Calculated properties

Calculations on an In atom (neighbours O at 2.02, 2.06, 2.06 and 2.09 Å; nearest metal Ga at 3.29 Å; 2.39 Å from the defect) at an O vacancy (charge +2; the missing O was bonded to 1 In, 1 Ga and 1 Zn; nearest metals Ga at 2.1 Å, In at 2.4 Å, Zn at 2.4 Å, Zn at 2.8 Å and In at 3.2 Å) in low-density amorphous InGaZnO4 (5.24 g/cm³) with r2SCAN (remark: such values missed their lab check, which had only other elements; a learned potential made the glass) yield a ¹¹⁵In quadrupolar coupling constant C_Q of 378 MHz and a quadrupole asymmetry parameter η of 0.10.